First-principles data

Crystal	Case	Theory	Remark	Interfacial Hf–Mo contact density (Hf in the film, Mo in the electrode) [per nm²]	Smallest interatomic separation between film-side Hf and electrode-side Mo [Å]	Average Hf–Mo contact length (Hf in the film, Mo in the electrode) [Å]
shorted FeCAP made of (001)-oriented Pca21 HfO₂ and Mo(110) electrodes	8 cation planes thick, bcc Mo strained to fit the film, abrupt single-domain model, polarization counted from cubic fluorite, with 1/2 N added for each outermost cation at its top interface, polarized toward the top interface, at the interface that the polarization points toward	r2SCAN+rVV10	not checked against measurements	28.0	2.82	3.30